formula	space group	method	result
GaSCl	P2₁3, #198	r2SCAN meta-GGA	density 2.98 g/cm³; energy above competing phases 36 meV/atom; cohesive energy 3.40 eV/atom
HgCd3Se4	Pmn21	r2SCAN+rVV10	density 6.21 g/cm³; energy above competing phases 11 meV/atom; cohesive energy 2.54 eV/atom
Bi₄Ra₃O₁₂	Im3̄m, #229	r2SCAN meta-GGA	density 8.83 g/cm³; energy above competing phases 34 meV/atom; cohesive energy 4.19 eV/atom; states at Fermi level 0.08 per eV per atom
In₂Au₃Pr	P6₃/mmc, #194	GGA-PBEsol	density 12.43 g/cm³; energy above competing phases -1 meV/atom; states at Fermi level 0.30 per eV per atom